Simulation summary

| compound | case | functional | nearest-neighbour O_ads–Ir_surf distance [Å] | longest intra-adsorbate O-C bond length [Å] | adsorbate C–H bond length [Å] |
|---|---|---|---|---|---|
| HCOO adsorbed on the (111) face of iridium after preadsorption of 1.9 C5H4CH3 groups per nm² | 1.61 nm² of surface per periodic cell | rev-vdW-DF2 | 2.14 | 1.27 | 1.11 |